Calculated properties

PET-MAD-S 1.6 (machine-learned potential) gives cubic BaSrAgSb [F-43m, No. 216] a longitudinal wave velocity of the polycrystalline aggregate of 3.141 km s⁻¹, a speed of sound (shear waves, polycrystal) of 1.734 km s⁻¹ and a Debye temperature ΘD from the average sound velocity of 177.9 K.